| Formula | Symmetry | Case | Method | Remark | Cleavage energy [J/m²] |
|---|---|---|---|---|---|
| 4H-niobium(IV) selenide | P-6m2 | 2D sheet, 5 ML | PBE+D3(BJ) | doubtful: differences from other cells or methods may come from unequal k-meshes, smearings or other settings | 0.63 |
| Janus SnSSe | P3m1 | sheet, 3 layers | PBE+D3(BJ) | - | 0.36 |